Calculated properties

HSE06 + spin-orbit coupling predicts that electrons in La2TeS2 (space group P-3m1) has a Seebeck coefficient at 900 K (doping 1e+18 per cm³) of -634 μV/K, a Seebeck coefficient at 900 K (doping 1e+19 per cm³) of -437 μV/K, a Seebeck coefficient at 900 K (doping 1e+20 per cm³) of -247 μV/K and a Seebeck coefficient at 900 K (doping 1e+21 per cm³) of -106 μV/K.

HSE06 + spin-orbit coupling predicts that n-type carriers in PtSe2 (space group R-3m) has a Seebeck coefficient at 900 K (doping 1e+18 per cm³) of -189 μV/K, a Seebeck coefficient at 900 K (doping 1e+19 per cm³) of -296 μV/K, a Seebeck coefficient at 900 K (doping 1e+20 per cm³) of -320 μV/K and a Seebeck coefficient at 900 K (doping 1e+21 per cm³) of -148 μV/K.

r²SCAN + spin-orbit coupling predicts that n-type carriers in ordered Hg0.5Cd0.5Te (space group P-4m2) (remark: The undoped crystal's own electrons and holes change the coefficient by 10 μV/K or more up to 10¹⁸ per cm³ at 600 K and up to 10¹⁹ at 900 K, and the second set's often at heavier doping and lower temperature too. Those values hang on the gap, and on giving electrons and holes the same relaxation time. r2SCAN usually makes a gap too narrow. HSE06 gives these bands a gap of 0.45 eV) has a Seebeck coefficient at 900 K (doping 1e+18 per cm³) of -89 μV/K and a Seebeck coefficient at 900 K (doping 1e+19 per cm³) of -106 μV/K.

HSE06 + spin-orbit coupling predicts that holes in PdBaAs2 (space group Cmcm) has a Seebeck coefficient at 900 K (doping 1e+18 per cm³) of -1 μV/K, a Seebeck coefficient at 900 K (doping 1e+19 per cm³) of -1 μV/K, a Seebeck coefficient at 900 K (doping 1e+20 per cm³) of 0 μV/K and a Seebeck coefficient at 900 K (doping 1e+21 per cm³) of 0 μV/K.

HSE06 + spin-orbit coupling predicts that holes in MgAl2Se4 (space group R-3m) has a Seebeck coefficient at 900 K (doping 1e+18 per cm³) of 674 μV/K, a Seebeck coefficient at 900 K (doping 1e+19 per cm³) of 477 μV/K, a Seebeck coefficient at 900 K (doping 1e+20 per cm³) of 288 μV/K and a Seebeck coefficient at 900 K (doping 1e+21 per cm³) of 147 μV/K.

r²SCAN + spin-orbit coupling predicts that n-type carriers in CsTaP2O8 (space group C2/m) has a Seebeck coefficient at 900 K (doping 1e+18 per cm³) of -727 μV/K, a Seebeck coefficient at 900 K (doping 1e+19 per cm³) of -529 μV/K, a Seebeck coefficient at 900 K (doping 1e+20 per cm³) of -332 μV/K and a Seebeck coefficient at 900 K (doping 1e+21 per cm³) of -150 μV/K.

HSE06 + spin-orbit coupling gives holes in IrSbP (space group P21/c) a Seebeck coefficient at 900 K (doping 1e+18 per cm³) of 684 μV/K, a Seebeck coefficient at 900 K (doping 1e+19 per cm³) of 488 μV/K, a Seebeck coefficient at 900 K (doping 1e+20 per cm³) of 295 μV/K and a Seebeck coefficient at 900 K (doping 1e+21 per cm³) of 126 μV/K.

HSE06 + spin-orbit coupling gives electrons in RhBi2 (space group P21/c) a Seebeck coefficient at 900 K (doping 1e+18 per cm³) of -2 μV/K, a Seebeck coefficient at 900 K (doping 1e+19 per cm³) of -4 μV/K, a Seebeck coefficient at 900 K (doping 1e+20 per cm³) of -25 μV/K and a Seebeck coefficient at 900 K (doping 1e+21 per cm³) of -93 μV/K.

HSE06 + spin-orbit coupling gives holes in In2Ag2SeS3 (space group C2) a Seebeck coefficient at 900 K (doping 1e+18 per cm³) of 710 μV/K, a Seebeck coefficient at 900 K (doping 1e+19 per cm³) of 513 μV/K, a Seebeck coefficient at 900 K (doping 1e+20 per cm³) of 321 μV/K and a Seebeck coefficient at 900 K (doping 1e+21 per cm³) of 156 μV/K.

HSE06 + spin-orbit coupling predicts that holes in Tl3VS4 (space group I-43m) has a Seebeck coefficient at 900 K (doping 1e+18 per cm³) of 847 μV/K, a Seebeck coefficient at 900 K (doping 1e+19 per cm³) of 649 μV/K, a Seebeck coefficient at 900 K (doping 1e+20 per cm³) of 451 μV/K and a Seebeck coefficient at 900 K (doping 1e+21 per cm³) of 253 μV/K.

HSE06 + spin-orbit coupling gives holes in Sr2LiNH2 (space group Pnma) (remark: The holes are so heavy that they may hop rather than move in bands, which the calculation assumes) a Seebeck coefficient at 900 K (doping 1e+18 per cm³) of 869 μV/K, a Seebeck coefficient at 900 K (doping 1e+19 per cm³) of 671 μV/K, a Seebeck coefficient at 900 K (doping 1e+20 per cm³) of 472 μV/K and a Seebeck coefficient at 900 K (doping 1e+21 per cm³) of 273 μV/K.

HSE06 + spin-orbit coupling gives n-type carriers in CuScSi (space group Pnma) a Seebeck coefficient at 900 K (doping 1e+18 per cm³) of 4 μV/K, a Seebeck coefficient at 900 K (doping 1e+19 per cm³) of 3 μV/K, a Seebeck coefficient at 900 K (doping 1e+20 per cm³) of 1 μV/K and a Seebeck coefficient at 900 K (doping 1e+21 per cm³) of -22 μV/K.

r²SCAN + spin-orbit coupling predicts that n-type carriers in TaCaO2N (space group Pmc21) has a Seebeck coefficient at 900 K (doping 1e+18 per cm³) of -718 μV/K, a Seebeck coefficient at 900 K (doping 1e+19 per cm³) of -520 μV/K, a Seebeck coefficient at 900 K (doping 1e+20 per cm³) of -330 μV/K and a Seebeck coefficient at 900 K (doping 1e+21 per cm³) of -162 μV/K.

r²SCAN + spin-orbit coupling gives holes in Pt2Sr3O6 (space group C2/c) (remark: The holes are so heavy that they may hop rather than move in bands, which the calculation assumes) a Seebeck coefficient at 900 K (doping 1e+18 per cm³) of 799 μV/K, a Seebeck coefficient at 900 K (doping 1e+19 per cm³) of 601 μV/K, a Seebeck coefficient at 900 K (doping 1e+20 per cm³) of 402 μV/K and a Seebeck coefficient at 900 K (doping 1e+21 per cm³) of 205 μV/K.

r²SCAN + spin-orbit coupling gives n-type carriers in scheelite NbLaO4 a Seebeck coefficient at 900 K (doping 1e+18 per cm³) of -835 μV/K, a Seebeck coefficient at 900 K (doping 1e+19 per cm³) of -637 μV/K, a Seebeck coefficient at 900 K (doping 1e+20 per cm³) of -438 μV/K and a Seebeck coefficient at 900 K (doping 1e+21 per cm³) of -239 μV/K.

r²SCAN + spin-orbit coupling predicts that n-type carriers in Cs2Te2 (space group Pbam) (remark: The undoped crystal's own electrons and holes change the coefficient by 10 μV/K or more up to 10¹⁸ per cm³ at 900 K, and the second set's often at heavier doping and lower temperature too. Those values hang on the gap, and on giving electrons and holes the same relaxation time. r2SCAN usually makes a gap too narrow. HSE06 gives these bands a gap of 1.74 eV) has a Seebeck coefficient at 900 K (doping 1e+18 per cm³) of -700 μV/K, a Seebeck coefficient at 900 K (doping 1e+19 per cm³) of -543 μV/K, a Seebeck coefficient at 900 K (doping 1e+20 per cm³) of -346 μV/K and a Seebeck coefficient at 900 K (doping 1e+21 per cm³) of -156 μV/K.

HSE06 + spin-orbit coupling predicts that holes in BaGa2O3S (space group Imm2) (remark: The holes are so heavy that they may hop rather than move in bands, which the calculation assumes) has a Seebeck coefficient at 900 K (doping 1e+18 per cm³) of 810 μV/K, a Seebeck coefficient at 900 K (doping 1e+19 per cm³) of 611 μV/K, a Seebeck coefficient at 900 K (doping 1e+20 per cm³) of 413 μV/K and a Seebeck coefficient at 900 K (doping 1e+21 per cm³) of 215 μV/K.

r²SCAN + spin-orbit coupling gives n-type carriers in Bi2Mg6PN (space group Fm-3m) (remark: The undoped crystal's own electrons and holes change the coefficient by 10 μV/K or more up to 10¹⁸ per cm³ at 900 K, and the second set's often at heavier doping and lower temperature too. Those values hang on the gap, and on giving electrons and holes the same relaxation time. r2SCAN usually makes a gap too narrow. HSE06 gives these bands a gap of 0.61 eV) a Seebeck coefficient at 900 K (doping 1e+18 per cm³) of -290 μV/K, a Seebeck coefficient at 900 K (doping 1e+19 per cm³) of -370 μV/K and a Seebeck coefficient at 900 K (doping 1e+20 per cm³) of -201 μV/K.

r²SCAN + spin-orbit coupling predicts that n-type carriers in Ta2SrN4 (space group Cmcm) (remark: The undoped crystal's own electrons and holes change the coefficient by 10 μV/K or more up to 10¹⁸ per cm³ at 600 K and up to 10¹⁹ at 900 K, and the second set's often at heavier doping and lower temperature too. Those values hang on the gap, and on giving electrons and holes the same relaxation time. r2SCAN usually makes a gap too narrow. HSE06 gives these bands a gap of 1.15 eV) has a Seebeck coefficient at 900 K (doping 1e+18 per cm³) of -231 μV/K, a Seebeck coefficient at 900 K (doping 1e+19 per cm³) of -321 μV/K and a Seebeck coefficient at 900 K (doping 1e+20 per cm³) of -179 μV/K.

r²SCAN + spin-orbit coupling gives electrons in BaMg2Ti2O7 (space group Imm2) a Seebeck coefficient at 900 K (doping 1e+18 per cm³) of -783 μV/K, a Seebeck coefficient at 900 K (doping 1e+19 per cm³) of -584 μV/K, a Seebeck coefficient at 900 K (doping 1e+20 per cm³) of -386 μV/K and a Seebeck coefficient at 900 K (doping 1e+21 per cm³) of -187 μV/K.

r²SCAN + spin-orbit coupling predicts that n-type carriers in ordered Sb2Se1.5S1.5 (space group P21/m) (remark: The undoped crystal's own electrons and holes change the coefficient by 10 μV/K or more up to 10¹⁸ per cm³ at 900 K, and the second set's often at heavier doping and lower temperature too. Those values hang on the gap, and on giving electrons and holes the same relaxation time. r2SCAN usually makes a gap too narrow. HSE06 gives these bands a gap of 1.47 eV) has a Seebeck coefficient at 900 K (doping 1e+18 per cm³) of -595 μV/K, a Seebeck coefficient at 900 K (doping 1e+19 per cm³) of -410 μV/K, a Seebeck coefficient at 900 K (doping 1e+20 per cm³) of -217 μV/K and a Seebeck coefficient at 900 K (doping 1e+21 per cm³) of -72 μV/K.

r²SCAN + spin-orbit coupling gives n-type carriers in NbO5P (space group Pna21) a Seebeck coefficient at 900 K (doping 1e+18 per cm³) of -737 μV/K, a Seebeck coefficient at 900 K (doping 1e+19 per cm³) of -539 μV/K, a Seebeck coefficient at 900 K (doping 1e+20 per cm³) of -339 μV/K and a Seebeck coefficient at 900 K (doping 1e+21 per cm³) of -131 μV/K.

r²SCAN + spin-orbit coupling gives holes in Ca3Te2Se (space group Immm) a Seebeck coefficient at 900 K (doping 1e+18 per cm³) of 584 μV/K, a Seebeck coefficient at 900 K (doping 1e+19 per cm³) of 388 μV/K, a Seebeck coefficient at 900 K (doping 1e+20 per cm³) of 209 μV/K and a Seebeck coefficient at 900 K (doping 1e+21 per cm³) of 79 μV/K.

r²SCAN + spin-orbit coupling gives holes in ScInS3 (space group P21/m) a Seebeck coefficient at 900 K (doping 1e+18 per cm³) of 676 μV/K, a Seebeck coefficient at 900 K (doping 1e+19 per cm³) of 478 μV/K, a Seebeck coefficient at 900 K (doping 1e+20 per cm³) of 285 μV/K and a Seebeck coefficient at 900 K (doping 1e+21 per cm³) of 127 μV/K.

HSE06 + spin-orbit coupling gives holes in ordered ZnTe0.5S0.5 (space group P-4m2) a Seebeck coefficient at 900 K (doping 1e+18 per cm³) of 620 μV/K, a Seebeck coefficient at 900 K (doping 1e+19 per cm³) of 426 μV/K, a Seebeck coefficient at 900 K (doping 1e+20 per cm³) of 258 μV/K and a Seebeck coefficient at 900 K (doping 1e+21 per cm³) of 147 μV/K.

HSE06 + spin-orbit coupling predicts that n-type carriers in rhombohedral Zn2GeO4 has a Seebeck coefficient at 900 K (doping 1e+18 per cm³) of -494 μV/K, a Seebeck coefficient at 900 K (doping 1e+19 per cm³) of -298 μV/K and a Seebeck coefficient at 900 K (doping 1e+20 per cm³) of -125 μV/K.

HSE06 + spin-orbit coupling gives n-type carriers in Ga2Se5 (space group C2/m) a Seebeck coefficient at 900 K (doping 1e+18 per cm³) of -575 μV/K, a Seebeck coefficient at 900 K (doping 1e+19 per cm³) of -379 μV/K, a Seebeck coefficient at 900 K (doping 1e+20 per cm³) of -200 μV/K and a Seebeck coefficient at 900 K (doping 1e+21 per cm³) of -67 μV/K.

HSE06 + spin-orbit coupling predicts that holes in Rh4GaLiO8 (space group F-43m) has a Seebeck coefficient at 900 K (doping 1e+18 per cm³) of 878 μV/K, a Seebeck coefficient at 900 K (doping 1e+19 per cm³) of 680 μV/K, a Seebeck coefficient at 900 K (doping 1e+20 per cm³) of 481 μV/K and a Seebeck coefficient at 900 K (doping 1e+21 per cm³) of 284 μV/K.

r²SCAN + spin-orbit coupling predicts that n-type carriers in Ta2CaO6 (space group Pnma) has a Seebeck coefficient at 900 K (doping 1e+18 per cm³) of -753 μV/K, a Seebeck coefficient at 900 K (doping 1e+19 per cm³) of -555 μV/K, a Seebeck coefficient at 900 K (doping 1e+20 per cm³) of -358 μV/K and a Seebeck coefficient at 900 K (doping 1e+21 per cm³) of -172 μV/K.

HSE06 + spin-orbit coupling gives holes in Ag3SeO3F3 (space group R3) a Seebeck coefficient at 900 K (doping 1e+18 per cm³) of -414 μV/K, a Seebeck coefficient at 900 K (doping 1e+19 per cm³) of 454 μV/K, a Seebeck coefficient at 900 K (doping 1e+20 per cm³) of 439 μV/K and a Seebeck coefficient at 900 K (doping 1e+21 per cm³) of 242 μV/K.

HSE06 + spin-orbit coupling predicts that n-type carriers in C-type Y2O3 has a Seebeck coefficient at 900 K (doping 1e+18 per cm³) of -558 μV/K, a Seebeck coefficient at 900 K (doping 1e+19 per cm³) of -361 μV/K, a Seebeck coefficient at 900 K (doping 1e+20 per cm³) of -176 μV/K and a Seebeck coefficient at 900 K (doping 1e+21 per cm³) of -49 μV/K.

HSE06 + spin-orbit coupling predicts that holes in Ag5PO4Te (space group P4/nmm) has a Seebeck coefficient at 900 K (doping 1e+18 per cm³) of 709 μV/K, a Seebeck coefficient at 900 K (doping 1e+19 per cm³) of 512 μV/K, a Seebeck coefficient at 900 K (doping 1e+20 per cm³) of 316 μV/K and a Seebeck coefficient at 900 K (doping 1e+21 per cm³) of 134 μV/K.